When TiRh3 intermetallic [P63/mmc] is calculated with HSE06 hybrid DFT (remark: doubtful: it includes the strain energy of another functional's geometry), the E_form is -0.8 eV atom⁻¹.

When La5PdSn2 intermetallic [I4/mmm] is calculated with LAK, the D(E) averaged from about 0.4 eV below to about 0.4 eV above E_F is 0.979 states/eV per atom.

When MnPbO3 [R-3] is calculated with r2SCAN meta-GGA, the lowest zone-center optical phonon frequency (negative if imaginary) is 85.43 1/cm.

When LiRuGa2 intermetallic [Fm-3m] is calculated with AM05, the E_form is -0.3 eV atom⁻¹.

We ran DFT (PBEsol) on Ir5Co3 intermetallic [P4/mmm] and found that its magnetic moment is 0.4 μ_B/atom.

When Mn2CoAl [F-43m] (+3% biaxial strain in the (110) plane) is calculated with DFT (PBEsol) (remark: doubtful), the maximum spin magnetic moment on a single atom is 2.555 μB, the energy relative to the unstrained structure is 23.65 meV atom⁻¹ and the mean in-plane stress (negative in compression) is 10.47 GPa.

When CaAg2La intermetallic [Immm] is calculated with HISS, the mean atomic volume is 27 Å³/atom.

We ran DFT (PBEsol) on SrIrZn2 [R3m] and found that its directionally averaged resistivity–mean free path product is 18.30 10⁻¹⁶ Ω m², its resistivity–mean free path product in the basal plane is 15.22 10⁻¹⁶ Ω m², its product of resistivity and electron mean free path along the c direction is 30.71 10⁻¹⁶ Ω m², its Poisson's ratio (Voigt–Reuss–Hill average) is 0.331, its speed of sound (longitudinal, polycrystalline) is 3.604 km/s and its polycrystalline shear wave velocity is 1.812 km/s.

We ran PBE0 on indium gallium aluminum nitride (InGaAl2N4) [R3m] (biaxially strained by -3.6% in the (0001) plane, cell otherwise fixed) and found that its calculated minimum vertical band gap is 2.871 eV.

We ran HISS on manganese iridium cobalt germanide (MnIrCoGe) [F-43m] (at 12 gigapascals) and found that its magnetic moment is 1.3 μ_B/atom.

We ran revTPSS on cubic ZrPt3 and found that its D(E) averaged from about 0.2 eV below to about 0.2 eV above E_F is 0.164 states/eV per atom and its mean Fermi speed is 3.825 10⁵ m/s.

We ran TPSS on half-Heusler TiPtGe [F-43m] (-3% isotropic strain within the (110) plane) and found that its energy relative to the unstrained structure is 29.58 meV atom⁻¹ and its mean in-plane stress (negative in compression) is -9.207 GPa.

When Lu3ScIn4 intermetallic [I4/mmm] is calculated with DFT (PBEsol), the speed of sound (longitudinal, polycrystalline) is 3.527 km/s, the polycrystalline shear wave velocity is 1.942 km/s and the elastic-constant Debye temperature T_D is 225.7 K.

When LiYPdSn [F-43m] is calculated with SevenNet-0 (machine-learned potential), the speed of sound (longitudinal, polycrystalline) is 4.082 km/s, the polycrystalline shear wave velocity is 1.826 km/s and the elastic-constant Debye temperature T_D is 229.5 K.

We ran r2SCAN meta-GGA on yttrium thallium selenide (YTlSe2) [P63/mmc] (-2% isotropic strain within the (0001) plane) (remark: without LO-TO splitting) and found that its highest optical phonon frequency at Γ is 240 1/cm.

We ran r2SCAN+rVV10 on Sc2GeSb2Te7 [P-3m1] (-1% isotropic strain within the (0001) plane) and found that its unit-cell edge length a is 4.158 Å, its length of lattice vector c is 24.36 Å, its crystallographic density D_x is 5.915 g/cc, its average nearest-neighbour interatomic distance is 2.937 Å, its shortest Te nearest-neighbour distance is 2.836 Å and its longest Te–X distance (X = first-shell neighbor) is 3.145 Å.

We ran mBEEF on tungsten molybdenum carbide (WMo2C3) [Amm2] (remark: doubtful: it includes the strain energy of another functional's geometry) and found that its E_form is -0.1 eV atom⁻¹.

We ran DFT (PBEsol) on MgSc3Ru2 [P4/mmm] and found that its phonon-limited basal-plane resistivity at 300 K is 13.54 μΩ·cm, its phonon-limited electrical resistivity ρ_c at 300 K is 10.73 μΩ·cm, its EPC constant λ is 0.241 and its electronic MFP λ_e (T = 300 K) is 10.43 nm.

We ran PET-OMAD-S (machine-learned potential) on SnGe3C2 [P3m1] (-1.6% isotropic strain within the (0001) plane) and found that its lowest zone-center optical phonon frequency (negative if imaginary) is 81.97 1/cm.

When potassium lithium lanthanum phosphide (KLi2LaP2) [P-3m1] is calculated with MGGAC, the effective mass of electrons is 0.88 m_e.

We ran HSE06 hybrid DFT on C15 TaV2 [Fd-3m] (-0.8% isotropic strain within the (111) plane) and found that its calculated band gap is 0.0 eV. In experiments on unstrained TaV2 (C-15, Fd-3m), the band gap is 0 eV (a metal, no gap).

We ran PET-OMat-S (machine-learned potential) on NiPd intermetallic [R-3m] and found that its mean atomic volume is 13 Å³/atom.

When magnesium zinc sulfide (MgZnS2) [Pna21] (+1% isotropic strain within the (001) plane) is calculated with DFT (PBEsol), the lowest zone-center optical phonon frequency (negative if imaginary) is 71.70 1/cm, the direction-averaged optical dielectric constant is 4.984 and the direction-averaged n(0) is 2.232.

We ran r2SCAN meta-GGA on In4AlAs3Sb2 [Imm2] and found that its mean atomic volume is 30 Å³/atom.

We ran DFT (PBEsol) on magnesium cadmium telluride (MgCd3Te4) [P3m1] (+2% [1-100] uniaxial strain) and found that its energy relative to the unstrained structure is 1.577 meV atom⁻¹ and its σ (uniaxial, tension positive) is 0.756 GPa.

When NaCdPS4 [I-4] is calculated with MACE-MPA-0 (machine-learned potential), the mean atomic volume is 27 Å³/atom.

When cesium potassium platinum hydride (CsKPtH2) [R3m] is calculated with DFT (PBEsol), the E_form is -0.3 eV atom⁻¹.

We ran DFT-LDA on Hg2SSe [I-42d] and found that its G_H is 15.36 GPa, its Hill Young's modulus E_H is 42.58 GPa, its elastic stiffness c11 is 72.82 GPa, its elastic stiffness c12 is 56.57 GPa, its elastic stiffness c13 is 56.73 GPa and its elastic stiffness c33 is 72.70 GPa.

We ran MS0 on GeSn2SiO8 [Cmm2] and found that its effective mass of electrons is 0.25 m_e.

We ran r2SCAN meta-GGA on Ti2Ag intermetallic [I4/mmm] and found that its mean atomic volume is 17 Å³/atom.

When Rb2I2BrCl [Cm] (1/1 superlattice) is calculated with MACE-MPA-0 (machine-learned potential), the elastic-constant Debye temperature T_D is 93.18 K.

When Zn2Cd3Se2Te3 [Imm2] (at 2 GPa) is calculated with DFT (PBEsol), the mean atomic volume is 28 Å³/atom.